Calculated properties

## Mn2FeSi (space group I4/mmm)
r²SCAN with spin–orbit coupling results
spin magnetization: 0.31 T

## Fe3Co5 (space group Im-3m)
r²SCAN with spin–orbit coupling results
spin magnetization: 2.35 T

## YMnNi4 (space group F-43m)
r²SCAN with spin–orbit coupling results
spin magnetization: 0.79 T

## CrSbSe (space group P213)
r²SCAN with spin–orbit coupling results
spin magnetization: 0.53 T

## ZrCoGe (space group P4/nmm)
r²SCAN with spin–orbit coupling results
spin magnetization: 0.21 T

## C1b MnRhSb
r²SCAN with spin–orbit coupling results
spin magnetization: 0.76 T
experiment: saturation moment per atom 1.21 μB (C1_b half-Heusler)

## TiMnFeGe (space group F-43m)
r²SCAN with spin–orbit coupling results
spin magnetization: 1.02 T

## titanium(III) oxyfluoride (space group P41212)
r²SCAN with spin–orbit coupling results
spin magnetization: 0.33 T

## ZrCrCo4 (space group F-43m)
r²SCAN with spin–orbit coupling results
spin magnetization: 1.45 T

## Mn3Se2S4 (space group P3m1)
r²SCAN with spin–orbit coupling results
spin magnetization: 0.61 T

## CrFeAl2 (space group Fm-3m)
r²SCAN with spin–orbit coupling results
spin magnetization: 0.76 T

## MnNi15Al4 (space group P4/mmm)
r²SCAN with spin–orbit coupling results
spin magnetization: 0.48 T

## Ti4CoNi (space group P4/mmm)
r²SCAN with spin–orbit coupling results
spin magnetization: 0.09 T

## Zr2CoRu (space group P4/mmm)
r²SCAN with spin–orbit coupling results
spin magnetization: 0.19 T

## MnNi7As2Te2 (space group I4/mmm)
r²SCAN with spin–orbit coupling results
spin magnetization: 0.28 T

## HfMnRuAl (space group F-43m)
r²SCAN with spin–orbit coupling results
spin magnetization: 0.69 T